{"formula": "a free-standing (100) film of 6 cation layers cut from antipolar orthorhombic (Pbca) ZrO2", "case": "indexed on a 10.1 × 5.3 × 5.1 Å cell, with 2 HF taken up on each face per 27 Å² cell", "xc": "r2SCAN+rVV10", "remark": "not checked against measurements", "in-plane surface stress τ in the direction of the 5.08 Å cell vector (positive in tension) [N/m]": -0.90, "surface stress f⊥ (perpendicular to the 5.08 Å cell edge, positive for tension) [N/m]": -0.55, "magnitude of the surface shear stress along the 5.08 Å cell edge [N/m]": 0.00}
{"formula": "dehydrated a-SiO₂ surface carrying free OH groups (1.4 per nm²) alongside strained, exposed Si atoms", "case": "C atom (in C3H9HfO3; bonded to 3 H and O; C-O 1.40 Å; one of 2 alike) of reacted Hf(OMe)4 (split into C3H9HfO3 (on O and Si) and CH3O (on Si)), coverage 0.69 per nm²", "xc": "HSE06 ΔSCF on r2SCAN+rVV10 geometries", "remark": "its lab check passed, but had no case like this; one small patch, and a learned potential made the glass; the surface is metastable, as it has a lower form; other products may be lower", "binding energy Eb of the carbon 1s level with respect to the vacuum level of the surface without adsorbates (calibrated to one measured line) [eV]": 291.69}
{"formula": "the reactant complex of the gas-phase abstraction Rh(acac)(cod) + H → Rh(cyclo[CH2CH2CHCHCH2CHCHCH])(acac) + H2", "case": "doublet; acac: acetylacetonate, cod: 1,5-cyclooctadiene", "xc": "PW6B95-D3(BJ)//ωB97X-D3(BJ)", "remark": "not checked against measurements", "enthalpy relative to the separated reactants at 298 K [kJ/mol]": -94.8}
{"formula": "clean Si(001)-2×1", "case": "reaction H2S(g) → SH* + H* (dissociative adsorption) at the two atoms of one dimer (bare Si and bare Si), 2.36 nm² cell", "xc": "r2SCAN+rVV10", "interatomic distance of the newly created S-Si bond in the reaction product [Å]": 2.15, "interatomic distance of the newly created H-Si bond in the reaction product [Å]": 1.49}
{"formula": "gas-phase dissociative ionization e⁻ + InMe2Br → InMe2 + Br⁺ + 2 e⁻", "xc": "B2GP-PLYP-D3(BJ)//ωB97X-D3(BJ)", "remark": "not checked against measurements", "0 K thermochemical threshold energy [eV]": 15.48}
{"formula": "missing O atom near the interface of amorphous HfO₂ with amorphous InGaZnO₄", "case": "5.7 Å into the amorphous HfO2 from interface 1, total charge +2, reaction: H in the O vacancy + H on a nearby anion → the vacancy + H2", "xc": "HISS", "remark": "one path at one site in one model; the reactants have a lower arrangement; the products have a lower arrangement; not checked against measurements", "reaction energy [eV]": 0.32}
{"formula": "amorphous In-Ga-Zn oxide (In:Ga:Zn = 2:1:1)", "case": "O atom (bonded to 3 In and 1 Ga; 2.72 Å from the defect) at an O vacancy (charge +2; the missing O was bonded to 1 In and 2 Ga; nearest metals In at 2.1 Å, Ga at 2.6 Å, Ga at 2.7 Å, Zn at 3.2 Å and In at 3.3 Å)", "xc": "HSE06 on r2SCAN geometries", "remark": "such values missed their lab check; a learned potential made the glass", "¹⁷O quadrupolar coupling constant C_Q [MHz]": -1.38}
{"formula": "product complex of the gas-phase ligand exchange Rh(C2H4)2(acac) + AlH3 → RhH(C2H4)2 + AlH2(acac)", "case": "singlet; acac: acetylacetonate", "xc": "ωB97X-D3(BJ)", "C–Al Mayer BO (additional inter-reactant bond)": 0.18, "net charge of the first reactant fragment from Hirshfeld population analysis [e]": -0.05}